| Formula | Symmetry | Method | Remark | Formation energy [eV/atom] |
|---|---|---|---|---|
| Au2AsPO8 | C2 | PBEsol+D3(BJ) | doubtful: it includes the strain energy of another functional's geometry | -0.93 |